[r2SCAN+rVV10] rearranged hydroxylated hexagonal La2O3(0001) surface with OH groups, after substitution of F for 7.5 OH per nm², A = 1.20 nm² per surface cell (remark: from a provisional projection): mean ICOHP in the starting surface of the lanthanum–oxygen back bonds that remain intact, surface La subsequently bonded to 2 added F = -3.32 eV, back-bond strength as mean ICOHP after modification, intact La–O bonds of surface La bonded to 2 added F = -3.35 eV
[r2SCAN+rVV10] m-ZrO2(-111), clean before modification, with 0.8 O nm⁻² converted to 2 Cl each, A = 1.33 nm² per surface cell (remark: from a provisional projection): mean ICOHP in the starting surface of the zirconium–oxygen back bonds that remain intact, surface Zr subsequently bonded to 1 added Cl = -3.97 eV, back-bond strength as mean ICOHP after modification, intact Zr–O bonds of surface Zr bonded to 1 added Cl = -4.05 eV
[r2SCAN+rVV10] bixbyite-type In2O3(111) with 10.1 HBr per nm² adsorbed on the clean surface, A = 1.78 nm² per surface cell (remark: a rebuilt layer, which a real surface needn't reach; from a provisional projection): bond-averaged ICOHP before surface treatment for the retained back bonds to oxygen of a raised surface indium atom binding 4 added Br = -3.93 eV, post-modification average ICOHP of the intact back-bonds to O from a raised surface In coordinated to 4 added Br = -2.69 eV
[r2SCAN+rVV10] TiN(111), with a full layer of O in the places of the next N, after adsorbing 12.9 F per nm², 0.93 nm² cell (remark: a rebuilt layer, which a real surface needn't reach; from a provisional projection): bond-averaged ICOHP before surface treatment for the retained back bonds to oxygen of a raised surface titanium atom binding 3 added F = -4.21 eV, post-modification average ICOHP of the intact back-bonds to O from a raised surface Ti coordinated to 3 added F = -3.92 eV
[r2SCAN+rVV10] bare anatase TiO2(101) after bromine-for-oxygen substitution (3.4 O nm⁻² replaced, Br:O exchange ratio 2:1), A = 1.16 nm² per surface cell (remark: from a provisional projection): mean ICOHP in the starting surface of the titanium–oxygen back bonds that remain intact, surface Ti subsequently bonded to 1 added Br = -4.18 eV, back-bond strength as mean ICOHP after modification, intact Ti–O bonds of surface Ti bonded to 1 added Br = -4.42 eV
[r2SCAN+rVV10] initially bare surface of amorphous InGaZnO4 with sulfur replacing 1.7 oxygen atoms per square nanometer, A = 1.16 nm² per surface cell (remark: from a provisional projection; one patch of a glass that a learned potential made): mean ICOHP in the starting surface of the gallium–oxygen back bonds that remain intact, surface Ga subsequently bonded to 1 added S = -5.45 eV, back-bond strength as mean ICOHP after modification, intact Ga–O bonds of surface Ga bonded to 1 added S = -5.46 eV
[r2SCAN+rVV10] initially clean, siloxane-terminated α-quartz SiO2(0001) surface after adsorption of 2.8 HF molecules per nm², A = 1.44 nm² per surface cell (remark: a rebuilt layer, which a real surface needn't reach; from a provisional projection): mean ICOHP in the starting surface of the silicon–oxygen back bonds that remain intact, surface Si subsequently bonded to 1 added F = -9.12 eV, back-bond strength as mean ICOHP after modification, intact Si–O bonds of surface Si bonded to 1 added F = -9.08 eV
[r2SCAN+rVV10] MgO(100) slab with 5.7 HF per nm² adsorbed on its originally bare surface, A = 1.41 nm² per surface cell (remark: a rebuilt layer, which a real surface needn't reach; from a provisional projection): bond-averaged ICOHP before surface treatment for the retained back bonds to oxygen of a raised surface magnesium atom binding 2 added F = -1.41 eV, post-modification average ICOHP of the intact back-bonds to O from a raised surface Mg coordinated to 2 added F = -1.57 eV
[r2SCAN+rVV10] OH-terminated amorphous HfO2 (6.7 nm⁻² initially) after OH-to-Cl exchange of 5.0 nm⁻², A = 1.20 nm² per surface cell (remark: a rebuilt layer, which a real surface needn't reach; from a provisional projection; one patch of a glass that a learned potential made): mean ICOHP in the starting surface of the hafnium–oxygen back bonds that remain intact, surface Hf subsequently bonded to 1 added Cl = -4.46 eV, back-bond strength as mean ICOHP after modification, intact Hf–O bonds of surface Hf bonded to 1 added Cl = -4.51 eV
[r2SCAN+rVV10] reconstructed clean β-Ga2O3(010) surface after replacement of 2.9 O atoms per nm² with 2 F each, A = 1.37 nm² per surface cell (remark: a rebuilt layer, which a real surface needn't reach; from a provisional projection): mean ICOHP in the starting surface of the gallium–oxygen back bonds that remain intact, surface Ga subsequently bonded to 2 added F = -5.50 eV, back-bond strength as mean ICOHP after modification, intact Ga–O bonds of surface Ga bonded to 2 added F = -4.71 eV
[r2SCAN+rVV10] OH-terminated a-Ta2O5 with 0.8 HF/nm² adsorbed (rearranged structure), A = 1.27 nm² per surface cell (remark: from a provisional projection; one patch of a glass that a learned potential made): mean ICOHP in the starting surface of the tantalum–oxygen back bonds that remain intact, surface Ta subsequently bonded to 1 added F = -6.71 eV, back-bond strength as mean ICOHP after modification, intact Ta–O bonds of surface Ta bonded to 1 added F = -5.64 eV
[r2SCAN+rVV10] hydroxylated α-Al2O3(0001) at 15.3 bridging OH per 100 Å², after replacing 0.7 OH per 100 Å² by F, A = 1.37 nm² per surface cell (remark: from a provisional projection): mean ICOHP in the starting surface of the aluminum–oxygen back bonds that remain intact, surface Al subsequently bonded to 1 added F = -4.79 eV, back-bond strength as mean ICOHP after modification, intact Al–O bonds of surface Al bonded to 1 added F = -4.88 eV